* bilayer of GaSe-type GaInS2 (S-In-Ga-S from the bottom) on PtSe2 in AbC BaaB stacking, stacking order: bottom → top, anions: uppercase, in-plane lattices: strained to match: optB86b-vdW (remark: not checked against measurements) change in electrostatic potential from the bottom vacuum to the top vacuum 340.8 mV, interlayer shear mode of rigid layers 15.2 cm^-1, ω_LBM (rigid layers) 26.8 cm^-1
* adsorbed CH2CH on Al-terminated NiAl(100): rev-vdW-DF2 (remark: this method missed its lab check) formation energy relative to CH4(g) and H2(g) 1.20 eV
* elementary step Al(CH3)3Cl(ads) + Cu(ads) → Al(CH3)2Cl(ads) + Cu(CH3)(ads) on θ-CuAl2(101) (Al/Cu termination): harmonic transition-state theory on RPBE//rev-vdW-DF2 (remark: the barrier may be too low, as DFT didn't follow the whole path) base-10 logarithm of the per-site reverse rate constant in s⁻¹ at 300 °C and unit coverages 7.3
* Si–N bond rupture upon H3PO4 attack on the silicon nitride model compound SiF3-NHSiH3 in aqueous media, explicit solvation by 2 further H2O, 1 mol dm⁻³ etchant, by an associative mechanism: PBE0-D3(BJ)/SMD//B3LYP-D4 (remark: this method missed its lab check; in ωB97M-V/SMD it lies below a neighboring minimum, so is no barrier from that side) Gibbs free energy of the first transition state (Si-O bond formation) relative to the separated reactants at 25 °C 29.7 kJ mol⁻¹
* amorphous oxide of In and Zn in the atomic ratio 1:3, O atom (bonded to 1 In and 3 Zn at 1.96 to 2.22 Å), defect-free quenched configuration #5: HSE06 on r2SCAN geometries (remark: such values missed their lab check; a learned potential made the glass; the sign means little, as η is near 1) electric quadrupole coupling constant C_Q of the O-17 nucleus -1.93 MHz
* Ge4SeS3 (P-1), Nb_Ge, alloy with ordered site occupancy, 2i crystallographic site with 3 adjacent sulfur atoms, 2.44 Å away on average: DD-RSH-CAM no-phonon line energy for electron trapping by the defect in charge state +1 1.10 eV
* RuSi (Pm-3m), interstitial Br, under 1 bar of Br2, if no compound forms: r2SCAN+rVV10 on rescaled r2SCAN geometries (remark: not checked against measurements; the small cell strains the interstitial, raising its energy) log10 of the equilibrium concentration of dissolved Br in atoms per host atom at 100 °C -151.6, log10 of the equilibrium concentration of dissolved Br in atoms per host atom at 400 °C -86.0, log10 of the equilibrium concentration of dissolved Br in atoms per host atom at 800 °C -55.3
* ZrSiO4 (I41/amd), interstitial Mo: DD-RSH-CAM (remark: a lower state may be missing; this method missed its lab check) highest thermodynamically stable charge state 6 e, lower end of the stable charge-state range -2 e
* OH-terminated amorphous SiO2 (4.1 OH nm⁻²), band of the O-H stretch of hydrogen-bonded OH bonded to Si (the higher in wavenumber of 2 such; one mode per cell) at the reacting site after the step O-H* + Si(nPr)(OMe)3 → O-Si(OMe)3* + C3H8, cell covering 1.5 square nanometres: DFT-PBEsol (remark: one small patch, and a learned potential made the glass; the product may have lower forms) average interatomic distance in the bonds that stretch 1.001 Å
* amorphous In-Ga oxide (In:Ga = 1:5), Ga atom (bonded to 4 O; 3.83 Å from the defect) at interstitial H (charge -1; as a hydroxyl; nearest metals Ga at 2.4 Å, In at 2.6 Å, Ga at 2.7 Å, Ga at 2.9 Å and Ga at 2.9 Å): LAK on r2SCAN geometries (remark: such values missed their lab check; a learned potential made the glass; metals trap two of the electrons, and in HSE06 such forms are almost never as stable as charge +1) ⁷¹Ga quadrupolar coupling constant C_Q 12.0 MHz
* the reaction chd* → cyclo[CH2CHCHCHCHCH]* + H* on Ir(111) precovered with 1.9 (EtCp) per nm², 1.61 nm² cell, chd: 1,3-cyclohexadiene: r2SCAN+rVV10//rev-vdW-DF2 (remark: the same calculation in rev-vdW-DF2 missed its lab check on clean surfaces' barriers; any barrier to entering the layer is left out) transition-state energy relative to the gas-phase reactant -2.03 eV
* cubic BN, H_i-V_B associate, charge state -1, total spin 1/2, point group approx. Cs: PBEsol on HSE06 geometries sum of B atomic spin populations 0.02 electrons, sum of H atomic spin populations 0.02 electrons, sum of N atomic spin populations 0.96 electrons
* TiN(111), with a full layer of O in the places of the next N, one impact of a neutral 25 eV Ar atom, normal incidence, b(O) = 0.46 Å and b(Ti) = 1.34 Å, with O 0.9 Å above the top and Ti at it, Ts = 0 K, depth counted from the highest atom of the host, positive below: r2SCAN molecular dynamics (remark: one trajectory, not a mean) kinetic energy carried by the projectile 68.5 fs into the trajectory 0.74 eV, kinetic energy carried by the projectile 93.5 fs into the trajectory 1.96 eV, kinetic energy carried by the projectile 113.1 fs into the trajectory 2.39 eV, kinetic energy carried by the projectile 132.7 fs into the trajectory 2.58 eV, kinetic energy carried by the projectile 151 fs into the trajectory 2.82 eV, kinetic energy carried by the projectile 169.3 fs into the trajectory 2.87 eV
* Ni(tmeda) adsorbed on Ni/Si-terminated NiSi(010) (axes b < a < c), tmeda: tetramethylethylenediamine: RPBE//rev-vdW-DF2 (remark: the same calculation in rev-vdW-DF2 missed its lab check) ΔE_form (ref. Ni(s), CH4(g), NH3(g), H2(g)) 6.68 eV
* Ga2O3 with an amorphous structure, O atom (neighbours Ga at 1.81 Å (which has 4 O), Ga at 1.86 Å (5 O), Ga at 2.08 Å (4 O); 2.18 Å from the defect) at an O vacancy (charge 0; the missing O was bonded to 3 Ga; nearest metals Ga at 1.4 Å, Ga at 1.7 Å, Ga at 2.3 Å, Ga at 3.0 Å and Ga at 3.6 Å), broadening width 1 eV, energies corrected to reproduce the experimental peak in ZnO: r2SCAN with a full core hole (remark: such values missed their lab check; a learned potential made the glass) O K-edge onset energy (σ = 0.25 Mb) 531.99 eV, centre of gravity of the oxygen K-edge X-ray absorption spectrum over 528–548 eV 538.82 eV, position of the 1st of 4 absorption peaks at the O K edge 534.2 eV, O K-edge photoabsorption peak location (no. 2 of 4) 535.3 eV, O K-edge absorption peak energy (3rd of 4 peaks) 538.7 eV, O K-edge NEXAFS peak position (4th of 4) 545.6 eV
* amorphous oxide of In and Zn in the atomic ratio 5:1, O atom (of a hydroxyl; neighbours In at 2.24 Å (which has 6 O), In at 2.30 Å (6 O), In at 2.32 Å (5 O); H at 0.973 Å; 0.97 Å from the defect) at interstitial H (charge -1; as a hydroxyl; nearest metals In at 2.6 Å, In at 3.0 Å, In at 3.0 Å, In at 3.3 Å and In at 3.3 Å): DFT-r2SCAN (remark: such values missed their lab check; a learned potential made the glass; the structure isn't a minimum in HSE06; it may ionize in a larger cell; metals trap two of the electrons, and in HSE06 such forms are almost never as stable as charge +1; includes a lasting rearrangement of the glass) electric quadrupole coupling constant C_Q of the O-17 nucleus -6.81 MHz, EFG tensor asymmetry 0.24
* gas-phase reaction HfCp2Cl2 + Si(OSiH3)3 → HfCp2Cl + SiCl(OSiH3)3, second reactant: a molecular model of an E′ centre, which is a threefold Si with an unpaired electron; surface modeled: silica: r2SCAN-D4//ωB97X-D3(BJ) (remark: not checked against measurements; strong spin-orbit coupling is left out) activation enthalpy ΔH‡ at 298 K for the doublet pathway from isolated reactants -0.7 kJ mol⁻¹
* HfZrO4 (Pc), Mg on Hf's site next to Sc on Hf's site, polar orthorhombic phase, Hf and Zr in alternate (001) planes, charge -1, atom: Sc with 7 O at 2.10 to 2.37 Å, part of the defect: DFT-r2SCAN net Bader charge on Sc in the ground state 2.11 e
* atomic C on Ni2Si(100) (δ phase, axes b < a < c, Ni-terminated) precovered with 5.7 CO per square nanometre, 1.05 nm² of surface per periodic cell: rev-vdW-DF2 d(C_ads–Ni_surf), shortest 1.81 Å, d(C_ads–Si_surf), shortest 1.90 Å
* pristine Ru(0001), band of the umbrella of CH3 bonded to Si (one mode per cell) at the reacting site before the step SiMe3* → SiMe2* + Me* (earlier: SiMe3(NMe2) dissociates at its bond to NMe2), cell covering 1.0 square nanometres: rev-vdW-DF2 (remark: not checked against measurements) infrared band strength per cell for out-of-plane polarisation 1.2 km/mol
* HfAl3 (I4/mmm), isolated 0.81 nm thick (101) slab, D022, 9 layers thick, both faces Al-terminated, termination plane 0.90 Å over the next Al layer, T = 300 K, conduction along [010]: RPBE on rescaled r2SCAN geometries (remark: not checked against measurements; partly reconstructed from the ideal cut) conductance per unit width in the ballistic limit 3.41 G₀/nm, ballistic conductance normalised to cross-sectional area 0.323 ×10¹⁵ S/m², per-area ballistic conductance ratio (G/A)/(G/A)_bulk 0.633, CRTA conductivity divided by the bulk value at identical τ 0.549
* the gas-phase ligand exchange V(N(CH3)2)4 + AlH3 → VH(N(CH3)2)3 + AlH2(N(CH3)2): transition-state theory with Eckart tunneling on ωB97M-V//ωB97X-D3(BJ) (remark: not checked against measurements; overstated, as the saddle lies below the reactants; the pair may be trapped as a complex) log10 k at 100 °C (high-pressure limit, k in cm³ molecule⁻¹ s⁻¹) -10.9, log10 k at 200 °C (high-pressure limit, k in cm³ molecule⁻¹ s⁻¹) -11.3, log10 k at 300 °C (high-pressure limit, k in cm³ molecule⁻¹ s⁻¹) -11.5, log10 k at 400 °C (high-pressure limit, k in cm³ molecule⁻¹ s⁻¹) -11.6
* NiF2(110) slab, reaction Ni* + 2 F* + NH3(g) → Ni vacancy + NiF2(NH3)(g) at a top Ni atom (originally bonded to 5 F), simulation cell with a 1.20 nm² cross-section parallel to the surface: HSE06-D3(BJ)//r2SCAN+rVV10 (remark: not checked against measurements) energy of the overall reaction per atom removed 3.89 eV
* pristine rutile SnO2(110), C atom (in C3H9Si; bonded to 3 H and Si; C-Si 1.85 Å; one of 2 alike) of reacted SiMe3Cl (split into C3H9Si (on O) and Cl (on Sn)), adsorbed at a surface density of 0.78 × 10¹⁴ per cm²: r2SCAN ΔSCF on r2SCAN+rVV10 geometries (remark: not checked against measurements; other products may be lower) C 1s core-electron binding energy shift (ΔCEBE) from the C site with 3 H and one Si as bonded neighbours in an isolated SiMe3Cl molecule -0.67 eV, C 1s ΔEi, initial-state part, relative to C bonded to 3 H and Si in gaseous TMCS 0.39 eV, final-state effect in the C 1s core-level binding energy shift with respect to C coordinated to 3 H and Si in gas-phase TMCS -1.06 eV
* biaxially strained (−1.5%) clean Si(001)-(2×1), reaction Bi (adatom) + Si (top layer) → Bi (top layer) + Si (adatom) (an adatom's exchange into the top layer), cell cross-section 2.29 nm² parallel to the surface: r2SCAN+rVV10 (remark: not checked against measurements; a structure isn't fully relaxed; its electronic state is in doubt; may be too high, as neighbouring dimers tilt alike at a saddle) ΔE‡ 1.38 eV, reverse barrier 1.51 eV
* Ta2N (P-31m), migration of the vanadium interstitial: PBEsol on r2SCAN geometries (remark: not checked against measurements) in-plane migration barrier, (001) plane 0.59 eV, migration barrier in all three dimensions 0.78 eV, highest saddle-point energy along the V diffusion path relative to bulk V 7.21 eV
* amorphous Si2N2O, reaction Si-O + CH3OH → Si-OCH3 + H-O of one molecule with one Si-O bond, at one 1.64 Å bond picked as typical, with the attacked Si bonded to 1 O and 3 N, and the leaving O to 2 Si at an angle of 114° to the bond: transition-state theory on r2SCAN+rVV10 (remark: not checked against measurements; a learned potential made the glass; other bonds change too; includes the molecule's move from another atom, where it may react more easily; the attacked bond doesn't fully break; a higher saddle may lie on the way; no tunnelling or back reaction) pre-exponential factor including the ZPE term at 25 °C (log10 of the value in s⁻¹) 15.1, log10 of the rate constant in s⁻¹ from the pre-reaction complex at 400 °C 0.8, pre-exponential factor including the ZPE term at 400 °C (log10 of the value in s⁻¹) 14.3, log10 of the rate constant in s⁻¹ from the pre-reaction complex at 900 °C 6.4, pre-exponential factor including the ZPE term at 900 °C (log10 of the value in s⁻¹) 14.1
* CoSi (P213), isolated 1.75 nm thick (100) slab, 32 atomic layers thick, Co/Si termination on both sides, each cut 0.87 Å above the adjacent Co/Si layer, ordered H adsorption on the top side at a coverage of 5.2 atoms/nm²: RPBE on rescaled r2SCAN geometries (remark: not checked against measurements) energy of adsorption per hydrogen atom from 1/2 H2, negative when bound, neglecting zero-point vibrations -0.08 eV
* Ti substituting for Si at the coincidence interface of tetragonal WSi2(110) with N-terminated TiN(111), most stable solute position, Γ = 1/0.71 atoms/nm², 4:9 interface supercell, twisted by 0.2°, TiN lattice strained 1.2% and 0.4%: DFT-r2SCAN (remark: an idealized interface, with no sites tried inside the TiN) nearest N neighbour distance from the Ti solute 1.98 Å, nearest Si neighbour distance from the Ti solute 2.53 Å, Bader charge of the Ti solute 1.66 e, site volume of the Ti solute from Voronoi tessellation 13.7 Å³
* amorphous In-Ga oxide (In:Ga = 2:1), O atom (bonded to 4 In; 2.56 Å from the defect) at interstitial H (charge +1; as a hydroxyl; nearest metals In at 2.5 Å, In at 2.7 Å, In at 2.7 Å, In at 2.8 Å and In at 2.9 Å): HSE06 on r2SCAN geometries (remark: such values missed their lab check; a learned potential made the glass) electric quadrupole coupling constant C_Q of the O-17 nucleus -2.23 MHz
* clean GaAs(110) surface, etch step *GaF2 + HF(g) → *GaF2-F + H (on 1 As), where F is shared with Ga (HF splitting its H-F bond; once the site has reacted with 2 HF), computational cell spanning 1.35 nm² in the surface plane: r2SCAN+rVV10 vibrational zero-point correction to ΔE_ads of the unreacted molecule 0.04 eV, ZPE correction to the reaction energy (separated reactants → product) -0.01 eV
* amorphous Ta2O5 with 4.7 OH per nm², Cl atom (bonded to Hf, and to Ta of the surface) of intact adsorbed HfCl4, coverage 0.79 per nm²: r2SCAN+rVV10 (remark: one small patch, and a learned potential made the glass; the surface is metastable, as it has a lower form) interatomic distance between bonded Cl and Hf atoms 2.56 Å, Cl–Ta bond length to the surface 2.62 Å, vertical position with respect to the top non-H surface atom prior to adsorption -0.8 Å